DFT results

Q: What does PBEsol ΔSCF on r2SCAN+rVV10 geometries give for an N atom (in C6H18HfN3; bonded to 2 C and Hf; accepting an H bond from N; one of 3 alike) of the adsorbed product of the step N-H* + HfCp(NMe2)3 → N-Hf(NMe2)3* + CpH on β-Si3N4(0001) with 6.0 NH2 and 6.0 NH per nm² (coverage 0.67 per nm²) (remark: not checked against measurements; the product may have lower forms)?
A: The core-level N 1s binding-energy shift (relative to N bonded to 2 C and Hf in gaseous HfCp(NMe2)3, a mean over 3 such atoms) is -1.57 eV.